| Crystal | Space group | Method | C_abs/V of a small sphere in water (400–700 nm) [μm²/μm³] | C_abs/V of a small sphere in water (700–1350 nm) [μm²/μm³] |
|---|---|---|---|---|
| tetragonal FeCoGa₂ | P4/mmm, No. 123 | r2SCAN | 17 | 5.3 |
| cubic Zr₄Cu₂C | Fd3̄m, No. 227 | r2SCAN | 15 | 6.0 |
| Ir2PdGa3 | P4/mmm | r2SCAN | 18 | 6.5 |
| orthorhombic Tb₃Os | Pnma, No. 62 | r2SCAN | 13 | 5.6 |
| tetragonal PrNiB₄ | I4/mmm, No. 139 | r2SCAN | 17 | 6.0 |
| rhombohedral Y₈ZnP₃Te₄ | R3̄m, No. 166 | r²SCAN+rVV10 | 13 | 14 |
| tetragonal Ca₅AuGa₄ | P4/mmm, No. 123 | r2SCAN | 30 | 4.8 |
| monoclinic Ni₈BP₂ | C2/m, No. 12 | r2SCAN | 17 | 5.0 |
| monoclinic Ag₃In₂Sn₂ | C2/m, No. 12 | r2SCAN | 12 | 2.6 |
| tetragonal Zr₂Pt | I4/mcm, No. 140 | r2SCAN | 15 | 4.3 |
| orthorhombic Rh₂ZrGe | Cmcm, No. 63 | r2SCAN | 12 | 4.4 |
| ZrPt2Cu2 | C2/m | r2SCAN | 12 | 5.2 |
| CaY2Zn9 | R-3m | r2SCAN | 20 | 4.2 |
| Sc3PuS4 | R-3m | r2SCAN | 47 | 7.6 |
| tetragonal Sc₂ZrPdO | P4/mmm, No. 123 | r2SCAN | 22 | 7.0 |
| hexagonal Ho₅Tl₃ | P6₃/mcm, No. 193 | r2SCAN | 21 | 5.6 |
| trigonal LaYAu₂Si₂ | P3̄m1, No. 164 | r2SCAN | 19 | 5.5 |
| rhombohedral Sc₃Pd₂Al₇ | R3̄m, No. 166 | r2SCAN | 14 | 6.9 |
| ErNi2Ge2 | I4/mmm | r2SCAN | 20 | 8.0 |
| tetragonal Hf₅Ru₄Ag | P4/mmm, No. 123 | r2SCAN | 13 | 5.3 |
| VNi2Cu | P4/mmm | r2SCAN | 11 | 4.0 |
| Co3PdSb8 | P2/m | r2SCAN | 8.3 | 3.5 |
| rhombohedral PuPtH₆ | R3̄m, No. 166 | r2SCAN | 11 | 18 |
| tetragonal NiCu₃Zn₄ | P4/mmm, No. 123 | r2SCAN | 24 | 1.8 |
| Zr3Al5 | Pmmm | r2SCAN | 13 | 5.6 |
| trigonal V₂W₇ | P3̄m1, No. 164 | r2SCAN | 11 | 4.2 |
| rhombohedral Hf₂Ni₂Be₁₅ | R3̄m, No. 166 | r2SCAN | 21 | 4.9 |
| cubic VMo₂Cr | Fm3̄m, No. 225 | r2SCAN | 9.0 | 3.7 |
| orthorhombic CaSn₂ | Cmmm, No. 65 | r2SCAN | 13 | 3.0 |
| tetragonal SrRhCuAs₂ | I4̄m2, No. 119 | r2SCAN | 26 | 7.8 |
| La2Ni4InAl | P-3m1 | r2SCAN | 20 | 6.3 |
| Ca2N | P-3m1 | r²SCAN+rVV10 | 8.5 | 19 |